Calculated properties

## pentaniobium trisilicide (I4/mcm, tetragonal)
PBE0 results
formation energy: -0.85 eV per atom
observed: formation enthalpy -108 kcal/mol (298 K)